Simulation summary

pristine Ir(111), Cl atom (bonded to 3 Ir of the surface) of reacted InCl3 (split into Cl2In (on Ir) and Cl (on Ir)), adsorbed at an areal density of 0.98/nm² / r2SCAN+rVV10 (remark: other products may be lower) / shortest Cl(adsorbate)–Ir(surface) bond length 2.48 angstrom / longest Cl–Ir bond length to the surface 2.50 angstrom / height above the topmost non-hydrogen atom of the adsorbate-free surface 1.9 angstrom